First-principles data

c-Ge (Fd-3m) at a substitutional Zn doping level of 6.8×10²⁰ cm⁻³ (atomic fraction 1.56%), periodic neutral impurities, r2SCAN lattice of the undoped host, spin-orbit coupling neglected, conduction band minimum taken at the L point; TASK on r²SCAN geometries (remark: the same calculation in HSE06 missed its lab check); rise of the absorption edge (undoped host with as many holes in jellium): 0.967 eV; optical effective mass (undoped host with as many holes in jellium): 0.299 m_e; unscreened plasma energy (undoped host with as many holes in jellium): 2.51 eV
Li-doped CdTe (F-43m, 4.5×10²⁰ cm⁻³, 3.12% of Cd sites substituted), neutral dopants in a periodic supercell, lattice constants fixed at the undoped r2SCAN+rVV10 values, without SOC; LAK on r²SCAN geometries (remark: the same calculation in HSE06 missed its lab check); rise of the absorption edge: 0.302 eV; optical effective mass of the holes: 0.639 m_e; unscreened plasma energy: 0.987 eV
wurtzite CdS (P63mc) with an I-for-S substitution level of 2.78%, 5.5×10²⁰ per cm³, neutral dopants in a periodic supercell, lattice constants fixed at the undoped r2SCAN+rVV10 values, without SOC; TASK on r²SCAN geometries (remark: the same calculation in HSE06 missed its lab check); rise of the absorption edge (undoped host with as many electrons in rigid bands): 0.967 eV; optical effective mass (undoped host with as many electrons in rigid bands): 0.396 m_e; unscreened plasma energy (undoped host with as many electrons in rigid bands): 1.39 eV
wurtzite CdSe (P63mc) with an Br-for-Se substitution level of 1.39%, 2.4×10²⁰ per cm³, neutral dopants in a periodic supercell, lattice constants fixed at the undoped r2SCAN+rVV10 values, without SOC; TASK on r²SCAN geometries (remark: the same calculation in HSE06 missed its lab check); rise of the absorption edge (undoped host with as many electrons in rigid bands): 0.776 eV; optical effective mass (undoped host with as many electrons in rigid bands): 0.275 m_e; unscreened plasma energy (undoped host with as many electrons in rigid bands): 1.11 eV
InSb (F-43m) with S on 3.12% of the Sb sites (4.5×10²⁰ cm⁻³), periodic array of neutral dopants, at the undoped r2SCAN+rVV10 lattice, no spin-orbit coupling; LAK on r²SCAN geometries (remark: the same calculation in HSE06 missed its lab check); rise of the absorption edge (undoped host with as many electrons in rigid bands): 0.936 eV; optical effective mass (undoped host with as many electrons in rigid bands): 0.185 m_e; unscreened plasma energy (undoped host with as many electrons in rigid bands): 1.83 eV
InGaZnO4 (R3m) with Te on 11.1% of the In sites (1.4×10²¹ cm⁻³), crystal with Ga and Zn in separate layers, periodic array of neutral dopants, at the undoped r2SCAN lattice, site symmetry m, no spin-orbit coupling; HSE06 on r²SCAN geometries (remark: this method missed its lab check; another form is close in energy, and other methods may prefer it); rise of the absorption edge (undoped host with as many electrons in rigid bands): 1.341 eV; optical effective mass (undoped host with as many electrons in rigid bands): 0.455 m_e; unscreened plasma energy (undoped host with as many electrons in rigid bands): 2.03 eV
Zn2SnO4 (P4122) with Ti on 6.25% of the Zn sites (1.5×10²¹ cm⁻³), periodic array of neutral dopants, site beside 6 O, at the undoped r2SCAN lattice, site symmetry 2, no spin-orbit coupling; r2SCAN (remark: the same calculation in HSE06 missed its lab check); rise of the absorption edge (undoped host with as many electrons in rigid bands): 1.375 eV; optical effective mass (undoped host with as many electrons in rigid bands): 0.471 m_e; unscreened plasma energy (undoped host with as many electrons in rigid bands): 2.13 eV
GaAlAs2 (P-4m2) with Si on 6.25% of the As sites (1.4×10²¹ cm⁻³), ordered alloy, periodic array of neutral dopants, at the undoped r2SCAN lattice, no spin-orbit coupling; LAK on r²SCAN geometries (remark: the same calculation in HSE06 missed its lab check); rise of the absorption edge (undoped host with as many holes in rigid bands): 0.330 eV; optical effective mass (undoped host with as many holes in rigid bands): 0.526 m_e; unscreened plasma energy (undoped host with as many holes in rigid bands): 1.89 eV
GaSb (F-43m) with Zn on 1.56% of the Ga sites (2.7×10²⁰ cm⁻³), periodic array of neutral dopants, at the undoped r2SCAN+rVV10 lattice, no spin-orbit coupling; TASK on r²SCAN geometries (remark: the same calculation in HSE06 missed its lab check); rise of the absorption edge: 0.301 eV; optical effective mass of the holes: 0.295 m_e; unscreened plasma energy: 1.13 eV
P63mc phase of AlN incorporating 1.3×10²¹ O atoms per cm³ in place of 2.78% of its N atoms, periodically doped with neutral impurities, r2SCAN cell parameters from before doping, excluding SOC; TASK on r²SCAN geometries (remark: the same calculation in HSE06 missed its lab check); rise of the absorption edge (undoped host with as many electrons in rigid bands): 0.928 eV; optical effective mass (undoped host with as many electrons in rigid bands): 0.495 m_e; unscreened plasma energy (undoped host with as many electrons in rigid bands): 1.93 eV
2H-MoTe2 (P63/mmc) with As on 1% of the Te sites (2.6×10²⁰ cm⁻³), bulk layered crystal, periodic array of neutral dopants, at the undoped r2SCAN+rVV10 lattice, no spin-orbit coupling; TASK on r²SCAN+rVV10 geometries (remark: the same calculation in HSE06 missed its lab check); rise of the absorption edge (undoped host with as many holes in rigid bands): 0.056 eV; optical effective mass (undoped host with as many holes in rigid bands): 1.09 m_e; unscreened plasma energy (undoped host with as many holes in rigid bands): 0.572 eV
diamond-structure Ge (Fd-3m) in which V replaces 1.56% of the atoms (N_V = 6.8×10²⁰ cm⁻³), periodic neutral impurities, r2SCAN lattice of the undoped host, spin-orbit coupling neglected, conduction band minimum taken at the L point; r2SCAN (remark: the same calculation in HSE06 missed its lab check); rise of the absorption edge (undoped host with as many holes in rigid bands): 0.637 eV; optical effective mass (undoped host with as many holes in rigid bands): 0.287 m_e; unscreened plasma energy (undoped host with as many holes in rigid bands): 1.81 eV